HSE06+SOC run on Hf(SeO3)2 [P2_1/c, no. 14], conduction electrons finished: Seebeck coefficient at 900 K (doping 1e+18 per cm³) = -723 μV/K, Seebeck coefficient at 900 K (doping 1e+19 per cm³) = -525 μV/K, Seebeck coefficient at 900 K (doping 1e+20 per cm³) = -330 μV/K, Seebeck coefficient at 900 K (doping 1e+21 per cm³) = -153 μV/K
HSE06+SOC run on santite (KB5O6(OH)4·2H2O), p-type transport (remark: The holes are so heavy that they may hop rather than move in bands, which the calculation assumes) finished: Seebeck coefficient at 900 K (doping 1e+18 per cm³) = 786 μV/K, Seebeck coefficient at 900 K (doping 1e+19 per cm³) = 588 μV/K, Seebeck coefficient at 900 K (doping 1e+20 per cm³) = 389 μV/K, Seebeck coefficient at 900 K (doping 1e+21 per cm³) = 189 μV/K
r2SCAN+SOC run on Ca2Bi2O5 [P-1, no. 2], p-type transport (remark: The holes are so heavy that they may hop rather than move in bands, which the calculation assumes) finished: Seebeck coefficient at 900 K (doping 1e+18 per cm³) = 758 μV/K, Seebeck coefficient at 900 K (doping 1e+19 per cm³) = 560 μV/K, Seebeck coefficient at 900 K (doping 1e+20 per cm³) = 361 μV/K, Seebeck coefficient at 900 K (doping 1e+21 per cm³) = 160 μV/K
r2SCAN+SOC run on YCuS2 [Pnma, no. 62], p-type transport finished: Seebeck coefficient at 900 K (doping 1e+18 per cm³) = 761 μV/K, Seebeck coefficient at 900 K (doping 1e+19 per cm³) = 563 μV/K, Seebeck coefficient at 900 K (doping 1e+20 per cm³) = 367 μV/K, Seebeck coefficient at 900 K (doping 1e+21 per cm³) = 185 μV/K
HSE06+SOC run on Hf2TiO6 [P4_2/mnm, no. 136], conduction electrons finished: Seebeck coefficient at 900 K (doping 1e+18 per cm³) = -866 μV/K, Seebeck coefficient at 900 K (doping 1e+19 per cm³) = -667 μV/K, Seebeck coefficient at 900 K (doping 1e+20 per cm³) = -469 μV/K, Seebeck coefficient at 900 K (doping 1e+21 per cm³) = -270 μV/K
HSE06+SOC run on K4Na2TeO6 [P2_1/c, no. 14], p-type transport (remark: The holes are so heavy that they may hop rather than move in bands, which the calculation assumes) finished: Seebeck coefficient at 900 K (doping 1e+18 per cm³) = 854 μV/K, Seebeck coefficient at 900 K (doping 1e+19 per cm³) = 656 μV/K, Seebeck coefficient at 900 K (doping 1e+20 per cm³) = 458 μV/K, Seebeck coefficient at 900 K (doping 1e+21 per cm³) = 259 μV/K
r2SCAN+SOC run on Sr3SeS2 [P-3m1], electrons finished: Seebeck coefficient at 900 K (doping 1e+18 per cm³) = -638 μV/K, Seebeck coefficient at 900 K (doping 1e+19 per cm³) = -440 μV/K, Seebeck coefficient at 900 K (doping 1e+20 per cm³) = -247 μV/K, Seebeck coefficient at 900 K (doping 1e+21 per cm³) = -86 μV/K
HSE06+SOC run on NaAsF6 [Fm-3m], electrons finished: Seebeck coefficient at 900 K (doping 1e+18 per cm³) = -608 μV/K, Seebeck coefficient at 900 K (doping 1e+19 per cm³) = -411 μV/K, Seebeck coefficient at 900 K (doping 1e+20 per cm³) = -220 μV/K, Seebeck coefficient at 900 K (doping 1e+21 per cm³) = -72 μV/K
r2SCAN+SOC run on In2Te2S [Imm2], electrons finished: Seebeck coefficient at 900 K (doping 1e+18 per cm³) = -551 μV/K, Seebeck coefficient at 900 K (doping 1e+19 per cm³) = -364 μV/K, Seebeck coefficient at 900 K (doping 1e+20 per cm³) = -222 μV/K, Seebeck coefficient at 900 K (doping 1e+21 per cm³) = -100 μV/K
HSE06+SOC run on Ba3Ti2O7 [I4/mmm, no. 139], conduction electrons finished: Seebeck coefficient at 900 K (doping 1e+18 per cm³) = -647 μV/K, Seebeck coefficient at 900 K (doping 1e+19 per cm³) = -449 μV/K, Seebeck coefficient at 900 K (doping 1e+20 per cm³) = -253 μV/K, Seebeck coefficient at 900 K (doping 1e+21 per cm³) = -76 μV/K
r2SCAN+SOC run on Ag2ZrTeO6 [R-3, no. 148], conduction electrons finished: Seebeck coefficient at 900 K (doping 1e+18 per cm³) = -624 μV/K, Seebeck coefficient at 900 K (doping 1e+19 per cm³) = -429 μV/K, Seebeck coefficient at 900 K (doping 1e+20 per cm³) = -251 μV/K, Seebeck coefficient at 900 K (doping 1e+21 per cm³) = -107 μV/K
r2SCAN+SOC run on rhombohedral Ca3SiO5, p-type transport finished: Seebeck coefficient at 900 K (doping 1e+18 per cm³) = 804 μV/K, Seebeck coefficient at 900 K (doping 1e+19 per cm³) = 606 μV/K, Seebeck coefficient at 900 K (doping 1e+20 per cm³) = 408 μV/K, Seebeck coefficient at 900 K (doping 1e+21 per cm³) = 214 μV/K
r2SCAN+SOC run on Sr2ZnSbN [P21/m], holes (remark: The undoped crystal's own electrons and holes change the coefficient by 10 μV/K or more up to 10¹⁹ per cm³ at 900 K, and the second set's often at heavier doping and lower temperature too. Those values hang on the gap, and on giving electrons and holes the same relaxation time. r2SCAN usually makes a gap too narrow. HSE06 gives these bands a gap of 1.00 eV) finished: Seebeck coefficient at 900 K (doping 1e+18 per cm³) = 310 μV/K, Seebeck coefficient at 900 K (doping 1e+19 per cm³) = 351 μV/K, Seebeck coefficient at 900 K (doping 1e+20 per cm³) = 184 μV/K, Seebeck coefficient at 900 K (doping 1e+21 per cm³) = 52 μV/K
HSE06+SOC run on YInS2 [R3m, no. 160], p-type transport finished: Seebeck coefficient at 900 K (doping 1e+18 per cm³) = 512 μV/K, Seebeck coefficient at 900 K (doping 1e+19 per cm³) = 316 μV/K, Seebeck coefficient at 900 K (doping 1e+20 per cm³) = 141 μV/K
HSE06+SOC run on La2O2(CO3) [Ama2, no. 40], conduction electrons finished: Seebeck coefficient at 900 K (doping 1e+18 per cm³) = -714 μV/K, Seebeck coefficient at 900 K (doping 1e+19 per cm³) = -516 μV/K, Seebeck coefficient at 900 K (doping 1e+20 per cm³) = -319 μV/K, Seebeck coefficient at 900 K (doping 1e+21 per cm³) = -130 μV/K
HSE06+SOC run on ζ-V2O5, conduction electrons finished: Seebeck coefficient at 900 K (doping 1e+18 per cm³) = -709 μV/K, Seebeck coefficient at 900 K (doping 1e+19 per cm³) = -510 μV/K, Seebeck coefficient at 900 K (doping 1e+20 per cm³) = -311 μV/K, Seebeck coefficient at 900 K (doping 1e+21 per cm³) = -110 μV/K